the titanium iridium nickel silicide TiIrNi₂Si₈ in Cmmm was studied in revPBE (remark: doubtful: it includes the strain energy of another functional's geometry), where its formation energy from the elements equals -0.2 eV/atom.